Calculated properties

a Ti2MnIn(110) slab (P4/mmm) (6.4 Å film) was studied in r2SCAN, where its average nearest-neighbour interatomic distance equals 2.601 Å, its film thickness (nucleus to nucleus) equals 4.794 Å and its separation of the closest pair of atoms equals 2.404 Å.
The (0001) surface of TaCo3 (P63/mmc) (6.2 Å film) was studied in r2SCAN, where its electronic DOS in a window of about ±0.2 eV centered on the Fermi energy equals 0.875 states/eV per atom, its spin polarization near E_F equals -74.54 % and its largest local magnetic moment (spin contribution) equals 1.337 Bohr magnetons.
V substituting for Zn in Hg2Zn2SeTe3 (P-4m2) (1 in 8) was studied in r2SCAN, where its substitution energy E_sub equals 0.41 eV.
Within HSE06, a neutral V_Cu center in Ir2NiCu2Al3 (Cmm2) (32-atom cell) is found to have an electronic DOS in a window of about ±0.4 eV centered on the Fermi energy of 0.347 states/eV per atom.